1. triclinic Cr2CuMnO6 (P1, #1): r2SCAN+U magnetic moment per atom 0.80 μB/atom
2. rhombohedral Ac3Cs3PaS8 (R-3m, #166): r2SCAN+rVV10 magnetic moment per atom 0.07 μB/atom
3. rhombohedral Fe9Sc2Y (R-3m, #166): r2SCAN magnetic moment per atom 1.58 μB/atom
4. monoclinic Ba2BiGdO6 (C2/m, #12): r2SCAN magnetic moment per atom 0.00 μB/atom
5. trigonal Br6CsNp (P-31c, #163): r2SCAN+U magnetic moment per atom 0.00 μB/atom
6. cubic Ba4Hf3NpO12 (Im-3m, #229): r2SCAN+U magnetic moment per atom 0.00 μB/atom
7. tetragonal AlCo2Fe2GaTi2 (P-4m2, #115): r2SCAN magnetic moment per atom 0.00 μB/atom
8. rhombohedral Na2Np3PbS8 (R3m, #160): r2SCAN+rVV10 magnetic moment per atom 0.00 μB/atom
9. cubic K4O12Pu3Rb (Im-3m, #229): r2SCAN magnetic moment per atom 0.15 μB/atom
10. orthorhombic La2Pa2Te7 (Imm2, #44): r2SCAN+rVV10 magnetic moment per atom 0.18 μB/atom
11. trigonal AsCMnV (P-3m1, #164): r2SCAN magnetic moment per atom 0.00 μB/atom
12. Sc2CuSb (Amm2): r2SCAN magnetic moment per atom 0.17 μB/atom
13. orthorhombic CsEu2LiO4 (Cmcm, #63): r2SCAN magnetic moment per atom 1.50 μB/atom
14. Cs2AcNp3O12 (C2/m): r2SCAN+U magnetic moment per atom 0.00 μB/atom
15. monoclinic C12H16Br2CuN8 (C2/c, #15): r2SCAN+rVV10 magnetic moment per atom 0.03 μB/atom
16. trigonal AmBr6Cs2 (P-3m1, #164): r2SCAN+rVV10 magnetic moment per atom 0.56 μB/atom